K₃HWOS₄ in #31, Se substitutional on S (SeS) (site 2 of 3), 1/16 substitution by DFT-HSE06 => lattice constant a 9.724 Å, lattice constant b 6.507 Å, lattice constant c 8.254 Å, mean distance from the doped site to its nearest neighbour 1.470 Å, change in volume per atom 0.968 %
U₄Re₇Si₆ in #229, neutral U vacancy (VU), supercell of 34 atoms by DFT-r2SCAN => mean outward shift of the defect site's first shell of neighbours -0.107 Å, largest shift of a host atom 0.150 Å
Ga8P5As3 in P3m1, Zn substituting for Ga (site 2 of 8), 1 in 24 by DFT-PBEsol => substitution energy 0.8 eV
Ag₃Cu in #187 by DFT-r2SCAN => volume 16 Å³/atom
Mg₆In₂Ga(101̄0) slab in #189, 13.9 Å thick layer by DFT-HSE06 (remark: doubtful: the k-mesh, or the interpolation on it, may be too coarse) => density of states within about 0.2 eV of the Fermi level 0.240 states/eV per atom
Cd2Hg4Se3S3 in P1 by DFT-r2SCAN (remark: doubtful) => formation energy -0.4 eV/atom
Ca₃Ag₄Al₇ in #2, neutral O interstitial (Oᵢ), supercell of 28 atoms by DFT-r2SCAN => density of states within about 0.4 eV of the Fermi level 0.347 states/eV per atom
Si₆CSn₄Ge in #1, As substitutional on Sn (AsSn) (site 2 of 4), 1/12 substitution by OFR2 => density of states within about 0.4 eV of the Fermi level 0.145 states/eV per atom
Zn₂ZrGe₂ in #63 by DFT-r2SCAN => density of states within about 0.2 eV of the Fermi level 0.276 states/eV per atom
Y₄InSnC₂ in #187, neutral In interstitial (Inᵢ), supercell of 32 atoms by DFT-PBEsol => density of states within about 0.4 eV of the Fermi level 0.461 states/eV per atom
Ga₂S₅ in #12 by rev-vdW-DF2 => formation energy -0.5 eV/atom
wurtzite CdTe in P63mc, Ta substituting for Cd, 1 in 18 by HSE03 => net spin moment of the cell 3 μB, largest spin moment on one atom 1.342 μB